Computed values

β-gallium(III) oxide (No. 12), (001) face, 11.4-Å-thick slab by DFT-LDA => ionization potential 7.1 eV
boron nitride, C_{N} center in a sheet, C doping level: 6.25% by DFT (PBE) => ionization potential 5.5 eV
GdInN2 (R-3m), (11-20) surface, 3.5 Å film by DFT (PBE) => ionization potential 3.7 eV
ordered Mg0.5Cd0.5S (No. 123), (110) face, 15.9-Å-thick slab by DFT (PBEsol) => ionization potential 4.9 eV
Ga2NP (R3m), (11-20) surface, 7.0 Å film by MS2 => ionization potential 5.5 eV
indium monoselenide, 2D sheet by DFT (PBEsol) => ionization potential 5.4 eV
Hf3ZrSSe7 (Cm), sheet, 2 layers by PBE+D3(BJ) => ionization potential 5.5 eV
PtSnS (P213), (001) surface, 6.1 Å film by DFT (PBEsol) => ionization potential 5.5 eV